Simulation summary

the reaction SiH3F* → SiH3* + F* on Mo(111) was studied in optB88-vdW//rev-vdW-DF2 (remark: the same calculation in rev-vdW-DF2 missed its lab check; it probably has a faster way to split; DFT didn't follow the whole path), where its energy barrier for the surface reaction from the adsorbed initial state equals 0.10 eV and its transition-state energy relative to the gas-phase reactant equals -1.30 eV.